{"formula": "bixbyite indium sesquioxide", "case": "N_O–Zn_In complex, in its lowest form at each charge", "xc": "HSE06 hybrid DFT", "remark": "the supercell may bias an open shell's anisotropy; not checked against measurements", "change in formation energy at a hydrostatic volume change of -1.5% (charge +2, Fermi level at the valence band top) [meV]": 80, "change in formation energy at a hydrostatic volume change of +1.5% (charge +2, Fermi level at the valence band top) [meV]": -88, "change in formation energy at -2% biaxial strain in the (001) plane in the most favourable orientation (charge +2, Fermi level at the valence band top) [meV]": 19, "change in formation energy at +2% biaxial strain in the (001) plane in the most favourable orientation (charge +2, Fermi level at the valence band top) [meV]": -158, "change in formation energy at -1% strain under uniaxial stress along [110] in the most favourable orientation (charge +2, Fermi level at the valence band top) [meV]": -26, "change in formation energy at +1% strain under uniaxial stress along [110] in the most favourable orientation (charge +2, Fermi level at the valence band top) [meV]": -40}
{"formula": "alpha-quartz SiO2", "sg": "P3221", "case": "C on Si's site next to Ge on Si's site, in its lowest form at each charge", "xc": "HSE06 hybrid DFT", "remark": "not checked against measurements", "change in formation energy at a hydrostatic volume change of -1.5% (charge 0) [meV]": -100, "change in formation energy at a hydrostatic volume change of +1.5% (charge 0) [meV]": 105, "change in formation energy at -2% biaxial strain in the (001) plane (charge 0) [meV]": -229, "change in formation energy at +2% biaxial strain in the (001) plane (charge 0) [meV]": 254, "change in formation energy at -1% strain under uniaxial stress along [100] in the most favourable orientation (charge 0) [meV]": -78, "change in formation energy at +1% strain under uniaxial stress along [100] in the most favourable orientation (charge 0) [meV]": 23}